crystal; symmetry; case; method; remark; hole mass (harmonic mean over directions) [m_e]
InAlTeSe2; Cm; -; LDA; doubtful: the gap is so narrow that the bands may be inverted; 0.608
trigonal RaMgPH; #156; -; r²SCAN+SOC; -; 0.840
scheelite yttrium niobate; -; +1% isotropic strain within the (001) plane; r²SCAN; doubtful; 2.153
orthorhombic Pb4O2TeSe; #38; -; GGA-PBEsol; doubtful: the gap is so narrow that the bands may be inverted; 0.404
triclinic C12H14N4O6Zn; #2; at 0.5 gigapascals; rVV10; doubtful; 2.920
triclinic C6H5FN2; #2; -; HSE06+D3(BJ); doubtful; 4.032
tetragonal Au5FCl4; #139; -; r²SCAN; -; 1.774
quicklime; -; (110) in-plane biaxial strain of -3.6%, no out-of-plane cell relaxation; GLLB-SC; -; 1.080